First-principles data

HSE06 gives the magnesium–magnesium complex (Mg$_{\mathrm{Ti}}$–Mg$_{\mathrm{Ti}}$) in rutile (titanium dioxide) (spin-1/2 center with charge -1 and roughly C1 symmetry) (remark: this charge is never the stable one) a total net spin on magnesium atoms of 0.01 electrons, a total net spin on oxygen atoms of 1.01 electrons and a total net spin on titanium atoms of -0.02 electrons.
DD-PBE0 on HSE06 geometries gives N on O's site next to N on O's site in MgO (Fm-3m) (charge +2, spin 1, about D2h symmetry) a total net spin on magnesium atoms of 0.18 electrons, a total net spin on nitrogen atoms of 1.71 electrons and a total net spin on oxygen atoms of 0.11 electrons.